Relaxed structures from a DFT study of these cases:
- TiCl4 adsorbed on a full inhibitor layer of (dimethylamino)trimethylsilane (bound by SiMe3(NMe2) + H* → SiC3H9* + C2H7N; 3.4 per nm²) on amorphous TiO2 with 4.1 OH per nm²
- the reaction O-[C3H9Si]* + TiCl4 → O-TiCl3* + [C3H9Si]Cl at a full inhibitor layer of (dimethylamino)trimethylsilane (bound by SiMe3(NMe2) + H* → SiC3H9* + C2H7N; 3.4 per nm²) on amorphous TiO2 with 4.1 OH per nm²
- TiCl4 adsorbed on a full inhibitor layer of (dimethylamino)trimethylsilane (bound by SiMe3(NMe2) + H* → SiC3H9* + C2H7N; 3.4 per nm²), less one molecule per cell, on amorphous TiO2 with 4.1 OH per nm²
- the reaction O-H* + TiCl4 → O-TiCl3* + HCl at a full inhibitor layer of (dimethylamino)trimethylsilane (bound by SiMe3(NMe2) + H* → SiC3H9* + C2H7N; 3.4 per nm²), less one molecule per cell, on amorphous TiO2 with 4.1 OH per nm²
- the reaction O-[C3H9Si]* + TiCl4 → O-TiCl3* + [C3H9Si]Cl at a full inhibitor layer of (dimethylamino)trimethylsilane (bound by SiMe3(NMe2) + H* → SiC3H9* + C2H7N; 3.4 per nm²), less one molecule per cell, on amorphous TiO2 with 4.1 OH per nm²

They can include metastable forms and reference structures, such as a clean host or a free molecule. Learned potentials proposed many of the starting structures, and made any amorphous part.

A slab (C15Cl4H46O75Si5Ti37), relaxed in r2SCAN+rVV10 with the first 47 atoms held:
182
Lattice="13 0 0 -6.5 11.2583 0 0 0 30" pbc="T T F"
O 7.145 3.862 6
O -3.152 5.491 6.403
O 4.19 3.112 6.476
O 3.922 0.177 6.751
Ti 8.773 4.061 6.781
O -2.293 8.465 6.923
O 9.6 2.466 7.042
Ti 5.65 3.967 7.07
Ti -2.344 6.75 7.475
Ti 3.905 1.723 7.724
O 5.365 5.664 7.66
Ti -2.189 10.043 7.885
O -0.652 6.258 7.987
Ti 9.406 1.253 8.396
O 8.118 4.448 8.43
O 4.618 8.38 8.356
O 4.009 11.092 8.418
O 5.609 2.754 8.466
O 7.615 0.843 8.588
O 2.293 1.978 8.579
O -0.467 9.516 8.633
O -3.709 9.711 8.83
Ti 5.281 6.845 9.042
O 4.681 0.531 9.054
O -3.212 6.684 9.059
O 7.301 7.459 9.077
O 1.489 4.777 9.332
O 6.505 10.214 9.357
Ti 4.756 9.804 9.48
Ti 6.247 1.338 9.596
Ti 8.244 5.801 9.605
Ti 0.101 5.889 9.558
Ti -5.105 9.102 9.731
O 9.809 2.031 9.945
O 3.756 6.204 9.909
Ti 1.299 1.832 10.098
Ti 0.307 9.35 10.187
O 2.165 9.78 10.227
O -0.526 1.768 10.281
O 6.402 5.481 10.282
O 0.693 7.411 10.531
Ti 2.87 4.807 10.566
O -1.097 5.112 10.661
O 4.293 3.589 10.766
O 5.373 8.192 10.752
O -0.17 11.157 10.923
O 1.778 0.325 10.963
O 6.779 2.584 11.076
Ti 10.978 1.406 11.2
O 8.901 5.042 11.152
O 1.815 3.073 11.342
O -1.38 8.97 11.254
O 4.436 10.676 11.291
Ti 5.804 4.252 11.449
O -4.341 8.807 11.426
Ti -2.456 4.945 11.836
Ti 2.683 10.114 11.955
O 8.869 0.713 12.063
O 10.747 3.063 12.1
O 1.925 5.514 12.087
Ti 1.485 7.284 12.306
Ti 5.068 7.487 12.338
Ti -2.776 8.587 12.339
O 4.637 5.588 12.436
O 3.113 8.077 12.364
O 0.933 9.36 12.436
O -2.442 6.758 12.548
Ti 7.565 1.823 12.634
Ti -0.702 10.481 12.65
Ti 2.124 0.004 12.702
O -2.671 10.665 12.726
O 6.802 6.958 12.953
O 11.84 1.169 13.107
Ti 1.793 3.308 13.193
O 6.254 3.913 13.344
O 6.408 0.705 13.502
O -5.675 10.247 13.511
O 2.029 1.56 13.593
O 5.373 8.841 13.584
O 8.503 2.786 13.831
O -2.275 4.722 13.794
Ti -1.534 2.974 13.891
O 0.187 3.64 13.923
O 0.505 6.926 13.912
O -1.256 9.117 13.904
O 3.441 10.437 13.928
Ti 5.375 10.749 13.879
H 0.225 6.002 14.022
Ti 7.279 8.296 14.03
O -3.829 8.14 14.072
O 3.219 3.926 14.155
Ti 4.731 4.85 14.201
Ti -2.985 6.412 14.426
Ti 7.604 3.973 14.947
O 8.467 5.535 15.001
O 4.412 6.427 15.036
Ti -0.492 8.309 15.295
O 1.261 8.986 15.401
H 4.431 1.475 15.516
O 10.86 2.428 15.49
O -1.671 6.814 15.531
Ti 2.727 9.961 15.57
O 5.76 11.065 15.575
O 6.754 7.974 15.748
H -3.971 11.001 15.652
O 5.8 4.176 15.774
H 0.973 2.371 16.054
H 5.993 1.11 16.26
Ti 5.079 7.547 16.318
C 5.003 1.535 16.447
O 8.179 3.112 16.449
O 3.96 8.949 16.43
O 8.958 0.257 16.469
H 2.735 3.827 16.522
H -4.511 9.518 16.466
C -4.491 10.606 16.526
Ti 9.545 1.963 16.669
Si 0.341 0.119 16.822
O -1.051 9.147 16.798
C 0.565 1.953 16.975
Si 5.107 3.29 17.048
H 4.508 0.889 17.175
H -0.362 2.475 17.206
C 3.422 4.03 17.341
H -3.873 10.865 17.392
H 3.49 5.109 17.478
H 1.281 2.152 17.775
O 5.088 6.87 17.994
H 1.264 7.577 18.138
H -2.382 5.235 18.175
H -0.185 6.564 18.246
O 10.194 2.175 18.331
H 2.989 3.617 18.254
H 6.063 9.585 18.342
Si -0.776 8.974 18.417
C 6.098 10.676 18.373
H 7.031 2.815 18.536
H 1 10.705 18.486
H 5.085 11.048 18.536
C 6.133 3.426 18.597
C 0.302 7.458 18.648
H 8.945 4.989 18.675
H 6.43 4.46 18.784
H -2.98 7.92 18.808
H 5.956 0.113 19.017
C 9.983 4.936 19.015
H 3.355 9.027 18.968
C 0.098 10.489 19.066
H -3.033 9.64 19.191
H -6.29 10.961 19.235
C -2.421 8.738 19.269
H -0.131 3.54 19.412
H 5.543 3.081 19.452
Si 10.407 3.218 19.602
Si 4.786 7.094 19.615
H 0.513 7.273 19.705
Cl 3.068 1.294 19.831
H -2.884 5.674 19.81
H 2.777 5.652 19.849
C 3.803 8.665 19.896
H 7.082 7.935 20.03
H 0.395 10.349 20.11
C -0.812 3.123 20.157
H 4.24 4.708 20.158
H -0.517 2.084 20.335
C 3.772 5.682 20.298
H -2.293 8.508 20.331
H 4.42 9.471 20.294
H 6.976 6.211 20.389
C 6.445 7.163 20.468
H 2.993 8.478 20.606
H 8.233 2.709 20.678
C 9.281 2.674 20.984
H -0.669 3.677 21.089
H 9.506 1.648 21.287
H 3.644 5.843 21.373
H 6.326 7.391 21.531
Ti 2.875 0.616 21.886
H 9.395 3.316 21.861
Cl -5.16 10.343 21.988
Cl -1.718 11.072 22.548
Cl 2.314 2.3 23.134

A slab (C15Cl4H46O75Si5Ti37), relaxed in r2SCAN+rVV10 with the first 47 atoms held:
182
Lattice="13 0 0 -6.5 11.2583 0 0 0 30" pbc="T T F"
O 7.145 3.862 6
O -3.152 5.491 6.403
O 4.19 3.112 6.476
O 3.922 0.177 6.751
Ti 8.773 4.061 6.781
O -2.293 8.465 6.923
O 9.6 2.466 7.042
Ti 5.65 3.967 7.07
Ti -2.344 6.75 7.475
Ti 3.905 1.723 7.724
O 5.365 5.664 7.66
Ti -2.189 10.043 7.885
O -0.652 6.258 7.987
Ti 9.406 1.253 8.396
O 8.118 4.448 8.43
O 4.618 8.38 8.356
O 4.009 11.092 8.418
O 5.609 2.754 8.466
O 7.615 0.843 8.588
O 2.293 1.978 8.579
O -0.467 9.516 8.633
O -3.709 9.711 8.83
Ti 5.281 6.845 9.042
O 4.681 0.531 9.054
O -3.212 6.684 9.059
O 7.301 7.459 9.077
O 1.489 4.777 9.332
O 6.505 10.214 9.357
Ti 4.756 9.804 9.48
Ti 6.247 1.338 9.596
Ti 8.244 5.801 9.605
Ti 0.101 5.889 9.558
Ti -5.105 9.102 9.731
O 9.809 2.031 9.945
O 3.756 6.204 9.909
Ti 1.299 1.832 10.098
Ti 0.307 9.35 10.187
O 2.165 9.78 10.227
O -0.526 1.768 10.281
O 6.402 5.481 10.282
O 0.693 7.411 10.531
Ti 2.87 4.807 10.566
O -1.097 5.112 10.661
O 4.293 3.589 10.766
O 5.373 8.192 10.752
O -0.17 11.157 10.923
O 1.778 0.325 10.963
O 6.778 2.583 11.075
Ti 10.978 1.404 11.201
O 8.901 5.042 11.151
O 1.815 3.074 11.341
O -1.38 8.971 11.252
O 4.436 10.674 11.289
O -4.342 8.811 11.426
Ti 5.803 4.253 11.451
Ti -2.456 4.944 11.835
Ti 2.686 10.109 11.956
O 8.874 0.709 12.064
O 10.75 3.062 12.098
O 1.927 5.516 12.086
Ti 1.485 7.285 12.306
Ti 5.07 7.489 12.341
Ti -2.776 8.587 12.337
O 4.637 5.59 12.436
O 3.115 8.08 12.366
O 0.935 9.359 12.438
O -2.443 6.758 12.544
Ti 7.569 1.818 12.63
Ti -0.702 10.481 12.65
Ti 2.123 -0.001 12.701
O -2.67 10.664 12.726
O 6.802 6.959 12.956
O 11.837 1.165 13.108
Ti 1.795 3.306 13.194
O 6.25 3.916 13.345
O 6.413 0.702 13.504
O -5.675 10.246 13.515
O 2.031 1.559 13.589
O 5.374 8.843 13.587
O 8.504 2.796 13.812
O -2.273 4.722 13.792
Ti -1.534 2.973 13.89
O 0.188 3.637 13.92
O 0.507 6.928 13.91
O -1.253 9.115 13.899
O 3.44 10.435 13.94
Ti 5.373 10.749 13.89
H 0.234 6.003 14.025
Ti 7.28 8.296 14.035
O -3.827 8.141 14.07
O 3.216 3.928 14.158
Ti 4.727 4.856 14.204
Ti -2.983 6.411 14.424
Ti 7.603 3.977 14.936
O 8.473 5.536 15.002
O 4.405 6.436 15.033
Ti -0.498 8.313 15.297
O 1.255 8.982 15.429
H 4.454 1.474 15.548
O 10.856 2.428 15.487
O -1.668 6.811 15.53
Ti 2.726 9.959 15.584
H -3.952 11.028 15.625
O 5.771 11.077 15.581
O 5.805 4.194 15.774
O 6.757 7.973 15.752
H 0.988 2.411 16.015
H 6.026 1.131 16.28
Ti 5.079 7.548 16.32
O 8.172 3.101 16.431
O 3.971 8.956 16.436
H -4.498 9.547 16.437
O 8.963 0.255 16.484
C 5.034 1.55 16.472
H 2.744 3.815 16.539
C -4.47 10.634 16.501
Ti 9.545 1.964 16.671
Si 0.369 0.157 16.806
O -1.094 9.154 16.783
C 0.586 1.992 16.938
Si 5.126 3.311 17.056
H 4.553 0.907 17.213
H -0.344 2.507 17.172
C 3.436 4.037 17.348
H -3.843 10.884 17.363
H 3.494 5.118 17.468
H 1.302 2.197 17.736
H -2.508 5.248 17.971
O 5.074 6.86 17.992
H 1.043 7.372 18.045
H -0.472 6.484 18.246
O 10.192 2.204 18.332
H 3.015 3.634 18.271
Si -0.873 8.925 18.403
H 6.06 9.663 18.353
C 6.152 10.75 18.383
H 7.071 2.887 18.536
H 0.963 10.587 18.506
C 6.15 3.463 18.605
H 8.855 5.005 18.576
C 0.104 7.339 18.61
H 5.167 11.18 18.574
H -3.162 8.029 18.688
H 6.406 4.504 18.814
C 9.91 4.992 18.861
H 5.949 0.029 19.078
C 0.064 10.383 19.094
C -2.543 8.756 19.219
H -3.079 9.708 19.218
H -6.196 11.005 19.223
H -0.154 3.713 19.27
H 2.684 8.452 19.271
H 5.573 3.079 19.452
Si 10.402 3.326 19.537
H 4.062 9.531 19.463
H -2.93 5.781 19.6
Si 4.73 7.113 19.601
H 0.36 7.149 19.656
Cl 3.044 1.3 19.81
C 3.623 8.598 19.81
H 2.81 5.561 19.873
H 6.949 8.141 20.05
C -0.804 3.319 20.054
H 0.37 10.204 20.127
H 4.321 4.719 20.236
H -0.471 2.304 20.288
C 3.796 5.669 20.329
H -2.447 8.425 20.257
H 6.967 6.412 20.397
C 6.365 7.321 20.475
H 8.27 2.795 20.683
H -0.661 3.933 20.947
H 3.374 8.715 20.87
C 9.322 2.834 20.974
H 9.602 1.848 21.352
H 3.645 5.864 21.395
H 6.217 7.532 21.537
H 9.415 3.547 21.796
Ti 2.94 0.645 21.881
Cl -5.125 10.411 22.069
Cl -1.645 11.072 22.476
Cl 2.474 2.361 23.125

A slab (C15Cl4H46O75Si5Ti37), relaxed in r2SCAN+rVV10 with the first 47 atoms held:
182
Lattice="13 0 0 -6.5 11.2583 0 0 0 30" pbc="T T F"
O 7.145 3.862 6
O -3.152 5.491 6.403
O 4.19 3.112 6.476
O 3.922 0.177 6.751
Ti 8.773 4.061 6.781
O -2.293 8.465 6.923
O 9.6 2.466 7.042
Ti 5.65 3.967 7.07
Ti -2.344 6.75 7.475
Ti 3.905 1.723 7.724
O 5.365 5.664 7.66
Ti -2.189 10.043 7.885
O -0.652 6.258 7.987
Ti 9.406 1.253 8.396
O 8.118 4.448 8.43
O 4.618 8.38 8.356
O 4.009 11.092 8.418
O 5.609 2.754 8.466
O 7.615 0.843 8.588
O 2.293 1.978 8.579
O -0.467 9.516 8.633
O -3.709 9.711 8.83
Ti 5.281 6.845 9.042
O 4.681 0.531 9.054
O -3.212 6.684 9.059
O 7.301 7.459 9.077
O 1.489 4.777 9.332
O 6.505 10.214 9.357
Ti 4.756 9.804 9.48
Ti 6.247 1.338 9.596
Ti 8.244 5.801 9.605
Ti 0.101 5.889 9.558
Ti -5.105 9.102 9.731
O 9.809 2.031 9.945
O 3.756 6.204 9.909
Ti 1.299 1.832 10.098
Ti 0.307 9.35 10.187
O 2.165 9.78 10.227
O -0.526 1.768 10.281
O 6.402 5.481 10.282
O 0.693 7.411 10.531
Ti 2.87 4.807 10.566
O -1.097 5.112 10.661
O 4.293 3.589 10.766
O 5.373 8.192 10.752
O -0.17 11.157 10.923
O 1.778 0.325 10.963
O 6.779 2.585 11.077
Ti 10.979 1.406 11.2
O 8.901 5.039 11.151
O 1.813 3.073 11.343
O -1.378 8.968 11.253
O 4.437 10.675 11.291
O -4.339 8.807 11.423
Ti 5.804 4.253 11.451
Ti -2.456 4.942 11.835
Ti 2.685 10.113 11.955
O 8.871 0.712 12.062
O 10.748 3.062 12.1
O 1.927 5.516 12.086
Ti 1.486 7.285 12.306
Ti 5.071 7.487 12.339
Ti -2.776 8.587 12.337
O 4.639 5.588 12.441
O 3.114 8.078 12.365
O 0.934 9.36 12.437
O -2.443 6.757 12.544
Ti 7.567 1.82 12.634
Ti 2.123 0.001 12.702
Ti -0.702 10.479 12.651
O -2.669 10.665 12.721
O 6.802 6.959 12.954
O 11.842 1.168 13.105
Ti 1.794 3.304 13.196
O 6.257 3.913 13.344
O 6.412 0.703 13.501
O -5.676 10.244 13.51
O 2.029 1.557 13.593
O 5.372 8.839 13.588
O 8.505 2.782 13.832
O -2.274 4.72 13.795
Ti -1.533 2.973 13.894
O 0.189 3.636 13.929
O 0.501 6.921 13.908
O -1.258 9.119 13.905
O 3.444 10.439 13.926
Ti 5.376 10.749 13.878
H 0.219 5.999 14.017
Ti 7.277 8.295 14.037
O -3.83 8.142 14.069
O 3.22 3.924 14.155
Ti 4.734 4.847 14.207
Ti -2.987 6.411 14.421
Ti 7.608 3.972 14.944
O 8.463 5.541 14.99
O 4.415 6.423 15.045
Ti -0.489 8.303 15.289
O 1.263 8.979 15.389
H 4.542 1.419 15.54
O 10.866 2.422 15.492
O -1.671 6.812 15.523
Ti 2.723 9.964 15.564
O 5.763 11.074 15.572
H -3.964 11.18 15.623
O 5.805 4.167 15.774
O 6.754 7.978 15.755
H 0.802 2.456 16.155
H 6.102 1.105 16.311
Ti 5.075 7.551 16.323
H -4.439 9.611 16.311
O 3.956 8.955 16.427
O 8.94 0.264 16.452
C 5.098 1.506 16.478
O 8.191 3.122 16.451
H 2.748 3.692 16.527
C -4.461 10.69 16.461
Ti 9.549 1.961 16.669
Si 0.346 0.118 16.819
O -1.042 9.125 16.803
C 0.485 1.952 17.07
Si 5.141 3.271 17.056
H 4.609 0.855 17.207
C 3.43 3.952 17.334
H -3.847 10.896 17.344
H -0.451 2.4 17.4
H 3.454 5.038 17.432
H 1.243 2.14 17.832
O 5.069 6.87 17.998
H -0.166 6.505 18.186
H 1.266 7.547 18.152
O 10.194 2.133 18.335
H 3.02 3.553 18.264
H 6.178 9.478 18.264
C 6.155 10.567 18.341
Si -0.806 8.897 18.42
H 5.125 10.879 18.521
H 7.078 2.899 18.559
C 6.151 3.467 18.609
C 0.293 7.393 18.631
H 0.951 10.636 18.579
H 6.398 4.516 18.784
H -2.971 7.746 18.751
H 3.299 9.009 18.979
H 5.893 0.025 19.091
H -2.387 5.102 19.122
H -3.12 9.466 19.112
C 0.037 10.402 19.134
C -2.467 8.596 19.22
H -6.244 10.845 19.212
H 8.901 4.725 19.323
H 5.572 3.105 19.463
Si 4.751 7.087 19.617
H 0.479 7.178 19.687
Cl 3.068 1.175 19.821
C 9.893 4.579 19.757
H 2.74 5.64 19.802
Si 10.31 2.765 19.86
H -0.223 3.072 19.854
C 3.774 8.662 19.9
H 7.033 7.937 20.085
H 4.196 4.702 20.155
H 0.31 10.238 20.18
C 3.722 5.675 20.278
H -2.365 8.379 20.287
H 4.407 9.472 20.266
H 6.936 6.205 20.411
H -0.665 1.469 20.454
C -0.941 2.526 20.47
C 6.395 7.15 20.497
H 8.089 1.954 20.616
H 2.987 8.488 20.637
H 9.906 5.059 20.74
H 9.351 0.765 20.945
C 9.121 1.834 20.954
H 3.565 5.839 21.348
H -0.842 2.884 21.499
H 6.255 7.359 21.561
Ti 2.813 0.556 21.892
H 9.18 2.181 21.989
Cl -5.368 10.444 22.037
Cl -1.872 10.822 22.554
Cl 2.449 2.314 23.113

A slab (C15H46O75Si5Ti36), relaxed in r2SCAN+rVV10 with the first 47 atoms held:
177
Lattice="13 0 0 -6.5 11.2583 0 0 0 30" pbc="T T F"
O 7.145 3.862 6
O -3.152 5.491 6.403
O 4.19 3.112 6.476
O 3.922 0.177 6.751
Ti 8.773 4.061 6.781
O -2.293 8.465 6.923
O 9.6 2.466 7.042
Ti 5.65 3.967 7.07
Ti -2.344 6.75 7.475
Ti 3.905 1.723 7.724
O 5.365 5.664 7.66
Ti -2.189 10.043 7.885
O -0.652 6.258 7.987
Ti 9.406 1.253 8.396
O 8.118 4.448 8.43
O 4.618 8.38 8.356
O 4.009 11.092 8.418
O 5.609 2.754 8.466
O 7.615 0.843 8.588
O 2.293 1.978 8.579
O -0.467 9.516 8.633
O -3.709 9.711 8.83
Ti 5.281 6.845 9.042
O 4.681 0.531 9.054
O -3.212 6.684 9.059
O 7.301 7.459 9.077
O 1.489 4.777 9.332
O 6.505 10.214 9.357
Ti 4.756 9.804 9.48
Ti 6.247 1.338 9.596
Ti 8.244 5.801 9.605
Ti 0.101 5.889 9.558
Ti -5.105 9.102 9.731
O 9.809 2.031 9.945
O 3.756 6.204 9.909
Ti 1.299 1.832 10.098
Ti 0.307 9.35 10.187
O 2.165 9.78 10.227
O -0.526 1.768 10.281
O 6.402 5.481 10.282
O 0.693 7.411 10.531
Ti 2.87 4.807 10.566
O -1.097 5.112 10.661
O 4.293 3.589 10.766
O 5.373 8.192 10.752
O -0.17 11.157 10.923
O 1.778 0.325 10.963
O 6.779 2.583 11.073
Ti 10.977 1.404 11.201
O 8.9 5.042 11.152
O 1.815 3.07 11.346
O -1.379 8.966 11.251
O 4.438 10.673 11.292
Ti 5.802 4.253 11.449
O -4.34 8.814 11.427
Ti -2.455 4.944 11.835
Ti 2.685 10.113 11.955
O 8.876 0.713 12.061
O 10.751 3.063 12.099
O 1.927 5.517 12.084
Ti 1.487 7.284 12.306
Ti 5.069 7.483 12.337
Ti -2.771 8.586 12.336
O 4.635 5.583 12.437
O 3.114 8.077 12.366
O 0.933 9.362 12.439
O -2.44 6.758 12.546
Ti 7.569 1.822 12.628
Ti -0.699 10.483 12.652
O -2.667 10.669 12.725
Ti -4.376 11.252 12.699
O 6.799 6.951 12.953
O 11.838 1.166 13.109
Ti 1.793 3.292 13.199
O 6.25 3.907 13.342
O 6.416 0.703 13.506
O -5.675 10.242 13.515
O 2.026 1.546 13.599
O 5.372 8.835 13.587
O 8.508 2.794 13.812
O -2.269 4.724 13.792
Ti -1.532 2.972 13.891
O 0.19 3.632 13.929
O 0.512 6.928 13.916
O -1.259 9.114 13.896
O 3.442 10.437 13.929
Ti 5.376 10.745 13.879
H 0.234 6.005 14.025
Ti 7.277 8.289 14.031
O -3.831 8.137 14.072
O 3.213 3.917 14.164
Ti 4.725 4.843 14.203
Ti -2.984 6.411 14.424
Ti 7.6 3.972 14.933
O 8.471 5.531 15.001
O 4.402 6.417 15.036
Ti -0.495 8.316 15.294
O 1.255 9 15.41
H 4.44 1.452 15.519
O 10.863 2.435 15.492
O -1.67 6.817 15.53
Ti 2.73 9.965 15.573
O 5.759 11.063 15.575
O 6.753 7.963 15.747
H -3.985 10.983 15.659
O 5.796 4.172 15.772
H 0.993 2.364 16.105
H 6.003 1.085 16.259
Ti 5.075 7.538 16.314
C 5.016 1.516 16.447
O 8.161 3.094 16.426
O 3.958 8.941 16.423
O 8.99 0.254 16.493
H -4.519 9.501 16.476
C -4.5 10.589 16.536
H 2.737 3.806 16.555
Ti 9.548 1.973 16.671
Si 0.333 0.103 16.832
O -1.063 9.159 16.787
C 0.566 1.932 17.012
Si 5.12 3.271 17.045
H 4.519 0.877 17.182
H -0.36 2.456 17.239
C 3.432 3.983 17.373
H -3.877 10.848 17.397
H 3.491 5.056 17.555
H 1.271 2.111 17.828
H -2.563 5.355 17.96
O 5.079 6.863 17.989
H 1.184 7.483 18.101
H -0.315 6.548 18.236
O 10.174 2.261 18.329
H 3.017 3.523 18.273
H 6.009 9.571 18.329
Si -0.775 8.983 18.405
C 6.075 10.659 18.374
H 7.055 2.816 18.535
H 8.781 5.037 18.473
H 1.096 10.615 18.451
H 5.072 11.054 18.542
C 6.141 3.403 18.597
C 0.225 7.415 18.627
H 6.409 4.44 18.809
C 9.819 5.063 18.815
H -3.062 8.127 18.775
H 3.337 9.015 18.925
H 6.091 0.111 18.968
C 0.185 10.454 19.032
H -0.222 3.871 19.21
H 6.692 10.917 19.241
C -2.417 8.848 19.281
H -2.936 9.809 19.294
H 5.551 3.028 19.439
Si 10.353 3.417 19.507
H -3.093 5.849 19.569
Si 4.787 7.11 19.61
H 0.445 7.221 19.68
H 2.824 5.617 19.887
C 3.755 8.653 19.868
C -0.853 3.482 20.013
H 7.06 8.025 19.992
H 0.472 10.313 20.077
H 4.315 4.722 20.204
H -0.481 2.49 20.281
C 3.821 5.685 20.327
H -2.291 8.525 20.317
H 4.334 9.471 20.299
H 7.007 6.301 20.363
C 6.451 7.239 20.443
H 2.921 8.438 20.541
H 8.239 2.897 20.69
H -0.726 4.134 20.881
C 9.298 2.912 20.957
H 9.571 1.912 21.302
H 3.696 5.864 21.399
H 6.338 7.471 21.505
H 9.423 3.602 21.796

A slab (C15H46O75Si5Ti36), relaxed in r2SCAN+rVV10 with the first 47 atoms held:
177
Lattice="13 0 0 -6.5 11.2583 0 0 0 30" pbc="T T F"
O 7.145 3.862 6
O -3.152 5.491 6.403
O 4.19 3.112 6.476
O 3.922 0.177 6.751
Ti 8.773 4.061 6.781
O -2.293 8.465 6.923
O 9.6 2.466 7.042
Ti 5.65 3.967 7.07
Ti -2.344 6.75 7.475
Ti 3.905 1.723 7.724
O 5.365 5.664 7.66
Ti -2.189 10.043 7.885
O -0.652 6.258 7.987
Ti 9.406 1.253 8.396
O 8.118 4.448 8.43
O 4.618 8.38 8.356
O 4.009 11.092 8.418
O 5.609 2.754 8.466
O 7.615 0.843 8.588
O 2.293 1.978 8.579
O -0.467 9.516 8.633
O -3.709 9.711 8.83
Ti 5.281 6.845 9.042
O 4.681 0.531 9.054
O -3.212 6.684 9.059
O 7.301 7.459 9.077
O 1.489 4.777 9.332
O 6.505 10.214 9.357
Ti 4.756 9.804 9.48
Ti 6.247 1.338 9.596
Ti 8.244 5.801 9.605
Ti 0.101 5.889 9.558
Ti -5.105 9.102 9.731
O 9.809 2.031 9.945
O 3.756 6.204 9.909
Ti 1.299 1.832 10.098
Ti 0.307 9.35 10.187
O 2.165 9.78 10.227
O -0.526 1.768 10.281
O 6.402 5.481 10.282
O 0.693 7.411 10.531
Ti 2.87 4.807 10.566
O -1.097 5.112 10.661
O 4.293 3.589 10.766
O 5.373 8.192 10.752
O -0.17 11.157 10.923
O 1.778 0.325 10.963
O 6.779 2.584 11.073
Ti 10.977 1.405 11.2
O 8.901 5.042 11.152
O 1.815 3.071 11.345
O -1.379 8.968 11.252
O 4.437 10.674 11.291
Ti 5.803 4.254 11.449
O -4.34 8.813 11.427
Ti -2.455 4.944 11.835
Ti 2.685 10.112 11.955
O 8.874 0.712 12.059
O 10.751 3.063 12.098
O 1.925 5.516 12.085
Ti 1.485 7.284 12.306
Ti 5.067 7.484 12.337
Ti -2.773 8.587 12.338
O 4.634 5.585 12.437
O 3.113 8.077 12.364
O 0.933 9.362 12.436
O -2.441 6.758 12.546
Ti 7.569 1.821 12.627
Ti -0.7 10.483 12.651
O -2.668 10.667 12.725
Ti -4.377 11.254 12.7
O 6.801 6.955 12.95
O 11.838 1.166 13.109
Ti 1.792 3.296 13.197
O 6.25 3.911 13.344
O 6.414 0.704 13.503
O -5.677 10.242 13.511
O 2.027 1.55 13.596
O 5.371 8.838 13.585
O 8.507 2.796 13.81
O -2.27 4.723 13.793
Ti -1.534 2.973 13.891
O 0.188 3.632 13.929
O 0.51 6.928 13.915
O -1.258 9.115 13.899
O 3.441 10.438 13.93
Ti 5.375 10.747 13.881
H 0.231 6.005 14.026
Ti 7.278 8.291 14.029
O -3.83 8.137 14.072
O 3.212 3.918 14.163
Ti 4.724 4.844 14.203
Ti -2.985 6.411 14.425
Ti 7.599 3.972 14.933
O 8.47 5.531 15.001
O 4.402 6.42 15.034
Ti -0.494 8.315 15.294
O 1.257 8.999 15.407
H 4.439 1.455 15.522
O 10.859 2.433 15.492
O -1.67 6.818 15.53
Ti 2.73 9.966 15.575
O 5.76 11.065 15.577
O 6.753 7.963 15.745
H -3.984 10.994 15.66
O 5.795 4.174 15.774
H 0.982 2.371 16.103
H 6.003 1.088 16.26
Ti 5.076 7.538 16.313
C 5.016 1.519 16.45
O 8.161 3.092 16.426
O 3.961 8.943 16.422
O 8.989 0.254 16.496
H -4.517 9.507 16.469
C -4.499 10.594 16.535
H 2.736 3.809 16.563
Ti 9.547 1.973 16.674
Si 0.333 0.107 16.834
O -1.058 9.159 16.79
C 0.562 1.937 17.012
Si 5.121 3.274 17.048
H 4.52 0.88 17.185
H -0.366 2.457 17.243
C 3.434 3.987 17.379
H -3.877 10.85 17.398
H 3.493 5.061 17.559
H 1.269 2.119 17.824
H -2.558 5.356 17.936
O 5.082 6.861 17.988
H 1.184 7.482 18.132
H -0.317 6.546 18.226
O 10.176 2.264 18.333
H 3.021 3.528 18.281
H 6.004 9.576 18.331
Si -0.78 8.981 18.408
C 6.078 10.663 18.378
H 7.057 2.817 18.535
H 8.785 5.043 18.451
H 1.105 10.597 18.477
C 6.144 3.405 18.599
C 0.215 7.409 18.636
H 5.078 11.065 18.554
H 6.414 4.442 18.81
C 9.823 5.071 18.793
H -3.078 8.142 18.761
H 3.422 9.073 18.901
H 6.097 0.11 18.958
C 0.181 10.449 19.041
H -0.219 3.885 19.203
H -6.298 10.914 19.242
C -2.428 8.852 19.276
H -2.938 9.818 19.296
H 5.556 3.03 19.441
Si 10.355 3.431 19.5
H -3.088 5.863 19.541
Si 4.797 7.12 19.608
H 0.412 7.205 19.692
H 2.846 5.614 19.899
C 3.757 8.661 19.855
C -0.85 3.497 20.006
H 7.067 8.053 19.979
H 0.448 10.314 20.093
H 4.344 4.734 20.228
H -0.478 2.505 20.274
C 3.842 5.694 20.34
H 7.028 6.327 20.34
H -2.31 8.518 20.31
C 6.466 7.26 20.43
H 2.869 8.425 20.446
H 4.307 9.448 20.373
H 8.241 2.92 20.687
H -0.723 4.149 20.874
C 9.299 2.942 20.955
H 9.573 1.947 21.314
H 3.712 5.884 21.41
H 6.36 7.485 21.495
H 9.421 3.642 21.785
